Calculated properties

LiMnPO4 in Cmcm, neutral O vacancy (3-fold site), 28-atom cell, from the pure elements
functional: r2SCAN+rVV10
remark: not the ground state
defect formation energy: 5.0 eV

Sb2Te5, neutral Sb-on-Te antisite (4-fold site) in a sheet, 35-atom cell, Sb-rich
functional: HSE
remark: doubtful: it includes the strain energy of another functional's geometry
defect formation energy: 0.6 eV

AgGa₃Sr₂Zn₄ in P4̄m2, neutral Znᵢ center, 30-atom cell, from the pure elements
functional: MACE-MPA-0 (machine-learned potential)
defect formation energy: 1.2 eV

Ge₂S₃Sn₄Te₃ in Pm, neutral Sn_Te center (next to 6 Sn), 24-atom cell, from the pure elements
functional: BLYP
remark: doubtful: it includes the strain energy of another functional's geometry
defect formation energy: 2.0 eV

AlNiSc in P31m, neutral V_Ni center (6-fold site), 27-atom cell, from the pure elements
functional: r2SCAN+rVV10
defect formation energy: 1.2 eV

TaIr5 in Cmmm, neutral Ta vacancy, 36-atom cell, Ta-rich
functional: HSE
remark: doubtful: it includes the strain energy of another functional's geometry
defect formation energy: 6.0 eV

Mg3Y4Ir in P4/mmm, neutral Y-on-Ir antisite, 32-atom cell, from the pure elements
functional: GGA-PBEsol
defect formation energy: 2.5 eV

ordered NbW₀.₅Mo₁.₅ in Cmmm, neutral V_W center, 36-atom cell, from the pure elements
functional: HSE
remark: doubtful: it includes the strain energy of another functional's geometry
defect formation energy: 5.1 eV

Si₄Sn₃ in C2/m, neutral Sn_Si center (site 4 of 4), 42-atom cell, Si-rich
functional: PET-OMat-S (machine-learned potential)
defect formation energy: -0.8 eV

B5SbAs4 in R3m, neutral B vacancy (site 3 of 5), 30-atom cell, from the pure elements
functional: HSE
remark: doubtful: it includes the strain energy of another functional's geometry
defect formation energy: 3.1 eV

CoNi₂Pt₂ in I4mm, neutral Co_Ni center (next to 4 Co, 4 Ni and 4 Pt), 25-atom cell, from the pure elements
functional: MACE-MPA-0 (machine-learned potential)
defect formation energy: -0.1 eV

Al₄Ga₃P₇ in R3, neutral Alᵢ center, 28-atom cell, from the pure elements
functional: SCAN
remark: doubtful: it includes the strain energy of another functional's geometry
defect formation energy: 4.4 eV